Computed values

Crystal  Space group  Method  Remark  Magnetic moment [μB/atom]
cobalt dibromide  #164  PBE0  in its own antiferromagnetic order  0.0